α-cristobalite SiO2(101) with 4.9 single silanols per nm², band of the bend of OH bonded to Si (one mode per cell) at the reacting site before the step Hf-O-H* + InMe3 → Hf-O-InMe2* + CH4 (earlier: HfCl4 binds at O-H and loses Cl as HCl, then H2O replaces the grafted group's Cl with OH, releasing HCl (three times)), 1.6 nm² cell
functional: rev-vdW-DF2
remark: not checked against measurements
infrared intensity (per cell, field normal to the surface): 25 km/mol